With LDA, we obtain for a film, in (110) orientation, of Ni4Pd (about 8 Å thick ({210} on the underlying cubic axes), with Pt for the outermost Ni) an electronic DOS in a window of about ±0.2 eV centered on the Fermi energy of 1.670 states/eV per atom, a degree of spin polarisation around EF of -68.01 % and a largest on-site spin moment of 0.753 Bohr magnetons.
Calculations on Cu4ZnCdGe2S4Te4 (P1) with PBEsol+D3(BJ) yield a volume per atom of 22.0 A^3/atom.
With PBEsol, we obtain for the Bi_Sn defect (6-fold site) in Sn6V6Y (P6/mmm) (1 in 18) an electronic DOS in a window of about ±0.4 eV centered on the Fermi energy of 0.648 states/eV per atom.
Calculations on AlGaMgS3Se (Cm) with WC yield a calculated VBM–CBM gap of 2.16 eV.